Calculated properties

We ran SevenNet-0 (machine-learned potential) on VZn2AcN4 (space group I-42m, #121) and found that its lowest optical phonon frequency at Γ (imaginary shown as negative) is 103.1 cm-1.
We ran r²SCAN on the (11-20) surface of LuNaSe2 (space group R-3m, #166) (8.0 Å thick film) and found that its E_vac − E_VBM is 5.2 eV.
When CaSrSeS3 (space group Aem2, #39) is calculated with HSE, the mixing energy relative to SrCaSe4 and SrCaS4 in the P4/nbm structure is 14.21 meV/atom.
When the (10-10) surface of Al4NiPt2 (space group R-3m, #166) (4.8 Å thick film) is calculated with vdW-DF3-opt2, the work function is 4.6 eV.